DFT results

AlGa₅AsSb₅ (No. 156), Ge_Ga defect (site 2 of 5), 1 in 15 by r2SCAN meta-GGA => lattice constant a 4.295 Å, lattice constant c 21.12 Å, mean distance from the doped site to its 4 nearest neighbours 2.688 Å, change in volume per atom 0.521 %
CsCl-type CoSi (No. 221), Zn_Co defect, 6.25% Zn by r2SCAN meta-GGA => lattice constant a 2.777 Å, mean distance from the doped site to its 8 nearest neighbours 2.477 Å, change in volume per atom 1.556 %
FeWBaP₂ (No. 119) by GGA-PBEsol => lattice constant a 3.835 Å, lattice constant c 13.03 Å, density 7.606 g/cm³, mean distance to the nearest neighbour 2.551 Å, shortest distance between two atoms 2.364 Å
Mo₂Ta₅ (No. 139) by r2SCAN meta-GGA => lattice constant a 3.240 Å, lattice constant c 22.99 Å, density 15.10 g/cm³, mean distance to the nearest neighbour 2.797 Å, shortest distance between two atoms 2.770 Å
CuAuBa (No. 187) by r2SCAN meta-GGA => lattice constant a 4.553 Å, lattice constant c 4.428 Å
Al₃In₅As₈ (No. 160), Si_As defect (site 3 of 8), 1 in 24 by r2SCAN meta-GGA => lattice constant a 4.201 Å, lattice constant c 82.52 Å, mean distance from the doped site to its 4 nearest neighbours 2.504 Å, change in volume per atom -0.026 %
W₂LaRbO₈ (No. 12), P_O defect (site 4 of 5), 1 in 16 by HSE06 hybrid DFT => lattice constant a 10.50 Å, lattice constant b 11.31 Å, lattice constant c 7.748 Å, mean distance from the doped site to its nearest neighbour 2.256 Å, change in volume per atom 4.418 %
Zn₆MgO₇ (No. 160), Al_Zn defect (site 2 of 6), 4.17% Al by r2SCAN meta-GGA => lattice constant a 3.222 Å, lattice constant c 55.10 Å, mean distance from the doped site to its 4 nearest neighbours 1.799 Å, change in volume per atom -0.049 %
ScIn2Ga3N6 (Cm) by r2SCAN meta-GGA => lattice constant a 12.30 Å, lattice constant b 3.352 Å, lattice constant c 7.993 Å
AlFe₄Si₃ (No. 123), Zn_Al defect, 1 in 4 by r2SCAN meta-GGA => lattice constant a 3.885 Å, lattice constant c 5.512 Å, mean distance from the doped site to its 8 nearest neighbours 2.412 Å, change in volume per atom 0.221 %
Cu2NiAsS4 (I-42m), Co substituting for Ni, 1 in 4 by GGA-PBEsol => lattice constant a 5.213 Å, lattice constant c 10.28 Å, mean distance from the doped site to its 4 nearest neighbours 2.125 Å, change in volume per atom 0.204 %
LaPdZn (Pnma) by r2SCAN meta-GGA => lattice constant a 7.153 Å, lattice constant b 4.488 Å, lattice constant c 8.031 Å